Simulation summary

- the gas-phase reaction AgCl(py) → AgCl + pyridine, py: pyridine: PBE0-D3(BJ) d(Ag-N) to the leaving ligand in the reactant 2.133 angstrom, total Wiberg-Mayer bond order to the dissociating ligand 0.29, compliance-based force constant of the bond that breaks 122 N/m, Q_Bader(L), L = leaving ligand, reactant geometry 0.15 e, electronic bond dissociation energy without fragment relaxation 138 kJ/mol
- the gas-phase reaction Ag(NEt2) → Ag + NEt2: PBE0-D3(BJ) d(Ag-N) to the leaving ligand in the reactant 2.076 angstrom, total Wiberg-Mayer bond order to the dissociating ligand 0.74, compliance-based force constant of the bond that breaks 159 N/m, Q_Bader(L), L = leaving ligand, reactant geometry -0.39 e, electronic bond dissociation energy without fragment relaxation 119 kJ/mol
- the gas-phase reaction AgCl(NMe3) → AgCl + NMe3: PBE0-D3(BJ) d(Ag-N) to the leaving ligand in the reactant 2.185 angstrom, total Wiberg-Mayer bond order to the dissociating ligand 0.26, compliance-based force constant of the bond that breaks 112 N/m, Q_Bader(L), L = leaving ligand, reactant geometry 0.16 e, electronic bond dissociation energy without fragment relaxation 138 kJ/mol